Calculated properties

## Ti2Nb3WN6 (P3m1)
GGA-PBEsol results
E$_f$: -1.25 eV atom⁻¹

## MgMnPtO4 (Imma)
PBE+U results
E$_f$: -1.94 eV atom⁻¹

## cubic strontium ferrate(IV), spins ferromagnetic
GGA-PBE results
remark: doubtful: it includes the strain energy of another functional's geometry
E$_f$: -1.99 eV atom⁻¹

## tetragonal Mg$_4$As$_2$Te (#123)
GGA-PBEsol results
E$_f$: -0.33 eV atom⁻¹

## monoclinic Ga$_6$PAs$_2$Sb$_3$ (#6)
vdW-DF-cx results
remark: doubtful: it includes the strain energy of another functional's geometry
E$_f$: -0.20 eV atom⁻¹

## hexagonal ZrNb$_2$N$_3$ (#189)
GGA-PBE results
E$_f$: -1.32 eV atom⁻¹

## rock salt indium mononitride
PET-OMat-S (machine-learned potential) results
E$_f$: 0.25 eV atom⁻¹
experiment: InN (wurtzite, P63mc): formation enthalpy -4.6 kcal/mol (298 K)

## BaPTe3 (P21/c)
GGA-PBE results
remark: doubtful: it includes the strain energy of another functional's geometry
E$_f$: -0.69 eV atom⁻¹

## ZrVN2 (P-3m1)
GGA-PBEsol results
E$_f$: -1.23 eV atom⁻¹

## Mn5NiSnGe (Amm2)
r2SCAN meta-GGA results
remark: doubtful: it includes the strain energy of another functional's geometry
E$_f$: 0.06 eV atom⁻¹

## tetragonal SrAl$_2$SnO$_6$ (#121)
LAK results
remark: doubtful: it includes the strain energy of another functional's geometry
E$_f$: -2.72 eV atom⁻¹

## TiTaSi4 (Amm2)
GGA-PBEsol results
E$_f$: -0.51 eV atom⁻¹

## Fe2TiO4 (Fd-3m)
GGA-PBEsol results
E$_f$: -1.90 eV atom⁻¹
experiment: formation enthalpy -1497.5 kJ/mol (ulvöspinel, 298 K)

## cubic Li$_3$La (#225)
PET-OMat-S (machine-learned potential) results
E$_f$: 0.19 eV atom⁻¹

## ferroelectric orthorhombic zirconium oxide
DFT-LDA results
remark: doubtful
E$_f$: -3.88 eV atom⁻¹
experiment: ZrO2 (phase not stated): formation enthalpy -1101 kJ/mol, or -3.804 eV/atom (298 K)

## Mg6SiO8 (P63mc)
r2SCAN meta-GGA results
remark: doubtful: it includes the strain energy of another functional's geometry
E$_f$: -2.37 eV atom⁻¹

## orthorhombic Ti$_3$Mo$_3$Si$_4$ (#38)
r2SCAN meta-GGA results
remark: doubtful: it includes the strain energy of another functional's geometry
E$_f$: -0.60 eV atom⁻¹

## HfSi5C6 (P3m1)
r2SCAN meta-GGA results
E$_f$: -0.25 eV atom⁻¹

## orthorhombic Hf$_2$ZrVN$_4$ (#25)
GGA-PBEsol results
remark: doubtful: it includes the strain energy of another functional's geometry
E$_f$: -1.71 eV atom⁻¹

## pyrite copper disulphide, started as Pa-3
DFT-LDA results
remark: doubtful: it includes the strain energy of another functional's geometry
E$_f$: -0.30 eV atom⁻¹

## tetragonal cadmium manganite (#88)
r2SCAN meta-GGA results
remark: not the ground state
E$_f$: -1.89 eV atom⁻¹

## tetragonal BaNiHfO$_4$ (#107)
DFT-LDA results
remark: doubtful: it includes the strain energy of another functional's geometry
E$_f$: -2.76 eV atom⁻¹

## SnPbSi6 (R3m)
PW91 results
E$_f$: 0.24 eV atom⁻¹

## rhombohedral ordered MgS$_{0.2}$Te$_{0.8}$ (#160)
LAK results
remark: doubtful: it includes the strain energy of another functional's geometry
E$_f$: -1.06 eV atom⁻¹